Calculated properties

formula & symmetry & experiment & method & remark & formation energy per atom [eV per atom] \\
\hline
orthorhombic Hg2MgTe3 & Imm2 & - & PET-OMat-S (machine-learned potential) & - & -0.4 \\
rhombohedral Ga2MgO6Sn & R3 & - & RPA@r2SCAN & - & -2.2 \\
rhombohedral Al3LuO6 & R3 & - & r2SCAN+D3(BJ)-ATM & - & -3.4 \\
tetragonal LiScZnZr & P4mm & - & r2SCAN+D3(BJ) & - & 0.0 \\
hexagonal AsMo3P2 & P-62c & - & DFT-PBEsol & - & -0.6 \\
orthorhombic EuScZn4 & Pmmm & - & PET-OMat-S (machine-learned potential) & - & -0.3 \\
orthorhombic B4CuTi3 & Pmmm & - & DFT-r2SCAN & - & -0.9 \\
orthorhombic Al5NbPtTi & Pmm2 & - & mBEEF & doubtful: it includes the strain energy of another functional's geometry & -0.6 \\
tetragonal AsCsK2O4 & I-42m & - & r2SCAN+D4 & - & -1.9 \\
rhombohedral Cd4MgSe5 & R-3m & - & DFT-PBEsol & - & -0.6 \\
monoclinic MgS2Se4Zn5 & Cm & - & optB86b-vdW & doubtful: it includes the strain energy of another functional's geometry & -0.8 \\
monoclinic CGe2Si6Sn3 & C2 & - & DFT-HSE06 & - & 0.3 \\
orthorhombic lanthanum(III) selenide & Fddd & La2Se3 (cubic, I-43d): formation enthalpy -933 kJ/mol (298 K) & r2SCAN+D3(BJ) & - & -2.3 \\
CuIn3P2S2 & P-4m2 & - & PBEsol+D3(BJ) & - & -0.4 \\
rhombohedral zinc metastannate & R32 & - & DFT-PBEsol & - & -1.6 \\
fluorite-type lutetium dihydride & Fm-3m & formation enthalpy -208 kJ/mol & optB88-vdW & - & -0.7 \\
trigonal As2CaCu2Sr & P-3m1 & - & TM & doubtful: it includes the strain energy of another functional's geometry & -0.8 \\
cubic GeHf3 & Pm-3m & - & DFT (LDA) & doubtful: it includes the strain energy of another functional's geometry & -0.3 \\
rhombohedral Pb2S3SeZn2 & R-3m & - & DFT-r2SCAN & - & -0.6 \\
tetragonal AgBa2O6Sb & I4/m & - & r2SCAN+rVV10 & doubtful: it includes the strain energy of another functional's geometry & -2.0 \\
trigonal CsIrSe2 & P-3m1 & - & DFT-PBEsol & - & -0.6 \\
MgZrIrGa & F-43m & - & RPA@r2SCAN & - & -0.6 \\
trigonal AgS2Sc & P-3m1 & - & PET-OMAD-S (machine-learned potential) & - & -1.3 \\
cubic BiCuSn & F-43m & - & DFT-r2SCAN & - & 0.2 \\